Formula, Space group, Case, Method, Remark, E_surf [J m⁻²]
rhombohedral Mg₂YPd₄Al, R-3m, "(10-10) face, film 3.9 angstroms in thickness", r²SCAN, -, 1.33
UHg2, P6/mmm, "(11-20) surface, 7.6 Å film", HSE, doubtful: it includes the strain energy of another functional's geometry, 0.88
rhombohedral RbBrF₂, R-3m, "(11-20) face, film 6.8 angstroms in thickness", optB88-vdW, doubtful: it includes the strain energy of another functional's geometry, 0.23
tetragonal Ag₃Cu, P4/nmm, "(001) face, film 15.3 angstroms in thickness", r2SCAN+SOC, doubtful: it includes the strain energy of another functional's geometry, 1.02
monoclinic LaBiO₂Se, P2₁/m, "(010) face, film 8.1 angstroms in thickness", GGA-PBEsol, -, 0.59
orthorhombic SnHg₃Se₄, Pmn2₁, "(110) face, film 11.4 angstroms in thickness", r2SCAN+D3(BJ)+SOC, doubtful: it includes the strain energy of another functional's geometry, 0.16
trigonal MgAcReO₆, P312, "(11-20) face, film 7.9 angstroms in thickness", HSEsol, doubtful: it includes the strain energy of another functional's geometry, 0.96
tetragonal YFeIrSi₂, I-4m2, "(100) face, film 6.0 angstroms in thickness", SevenNet-l3i5 (machine-learned potential), -, 1.80
orthorhombic BaIrIn₂, Cmcm, "(110) face, film 8.2 angstroms in thickness", r²SCAN, -, 0.92
Zr2InAl, Pmmm, "(110) surface, 10.0 Å film", SG4, -, 1.60
tetragonal In₅N₂P₂Sb, I-4m2, "(100) face, film 5.9 angstroms in thickness", GGA-PBEsol, -, 0.67
orthorhombic Cr₃C, Pnma, "(010) face, film 13.2 angstroms in thickness", PET-OMat-S (machine-learned potential), -, 3.23
trigonal BaYPt₂P₂, P-3m1, "(11-20) face, film 8.2 angstroms in thickness", r²SCAN, -, 1.15
monoclinic MgZn₃SSe₃, Cm, "(010) face, film 6.0 angstroms in thickness", PET-OMAD-S (machine-learned potential), -, 0.43
Mg2PtSn, P63/mmc, "(0001) surface, 8.4 Å film", GGA-PBEsol, -, 0.98
hexagonal MgAu₂Ga, P6₃/mmc, "(10-10) face, film 3.8 angstroms in thickness", vdW-DF-cx, doubtful: it includes the strain energy of another functional's geometry, 1.51